Calculated properties

In2GaSe2S, 2D slab; DFT (LDA); energy of mixing from In3Se2S and Ga3Se2S as such sheets: 14.38 meV/atom